Simulation summary

Compound	Symmetry	Theory	Theoretical band-gap energy [eV]
ZnCd3In2P2N8	P1	HSE	1.7
BaYF5	P4/mmm	HSE	8.8